Computed values

PBEsol gives SrYS2 (R-3m) a magnetic moment of 0.00 μB/atom.
r2SCAN+rVV10 gives tetragonal zinc tetracyanoplatinate (P4$_2$/mcm, #132) a magnetic moment of 0.00 μB/atom.
r²SCAN gives TaPtGe (Pnma) a magnetic moment of 0.00 μB/atom.
r²SCAN predicts that AcRu2Ge2 (I4/mmm) has a magnetic moment of 0.00 μB/atom.